First-principles data

With r²SCAN, we obtain for Mo substituting for Ni at the Σ9 (221)[1-10] symmetric tilt grain boundary in CsCl-type NiAl (substituting for Ni 1.3 Å from the boundary plane, one solute atom per 0.74 nm²) (remark: not checked against measurements) a segregation energy from substitutional solution in the NiAl bulk (negative when the solute is bound) of 0.64 eV.